DFT results

| Formula | System | Theory | Remark | Result |
|---|---|---|---|---|
| clean m-HfO2(-111) | N atom (in C6H18N3Sn; bonded to 2 C and Sn, and to Hf of the surface; one of 2 alike) of the adsorbed product of the step Sn(NMe2)4 → Sn(NMe2)3* + NMe2*, surface coverage 0.76 nm⁻² | HSE06 ΔSCF on r2SCAN+rVV10 geometries | not checked against measurements; the product may have lower forms | N 1s binding energy shift with respect to N bound to 2 C and one Sn in gas-phase TDMASn 0.68 eV |
| Si0.5Ge0.5(100) passivated with OH on the Si end and H on the Ge end of every dimer, switching sides from one dimer to the next in the row | N atom (in C11H24N3Zr; bonded to 2 C and Zr; one of 2 alike) of reacted ZrCp(NMe2)3 (turned into C11H24N3Zr (with H from the slab, on O)), surface coverage 0.82 nm⁻² | HSE06 ΔSCF on r2SCAN+rVV10 geometries | not checked against measurements; one random arrangement of the alloy; other products may be lower | shift in N 1s binding energy from N bonded to 2 C and Zr in gas-phase ZrCp(NMe2)3 (mean over 3 atoms) -1.07 eV |